First-principles data

[r²SCAN+U+rVV10] Co₂LiO₄ (C2/c): volume = 9 Å³/atom